When a neutral Al atom on Ga's site in clean GaN(10-10) with its in-plane lattice constants changed by −3.0% (surface cell area 1.24 nm²) is calculated with RPBE//r2SCAN+rVV10 (remark: r2SCAN+rVV10 missed its lab check), the surface segregation energy from the 6th atomic layer, negative if favorable is 0.44 eV, the ΔE_seg from layer 6 to layer 2, negative when the atom prefers layer 2 is -0.02 eV, the E_seg (layer 6 → layer 3), negative if favorable is 0.02 eV and the layer-6-to-layer-4 segregation energy, negative values favour segregation is 0.01 eV.
When a neutral B atom on Ga's site in clean GaN(10-10) (1.32 nm² cell) is calculated with rev-vdW-DF2//r2SCAN+rVV10 (remark: r2SCAN+rVV10 missed its lab check), the surface segregation energy from the 6th atomic layer, negative if favorable is -1.71 eV, the ΔE_seg from layer 6 to layer 2, negative when the atom prefers layer 2 is -0.58 eV, the E_seg (layer 6 → layer 3), negative if favorable is -0.07 eV and the layer-6-to-layer-4 segregation energy, negative values favour segregation is -0.08 eV.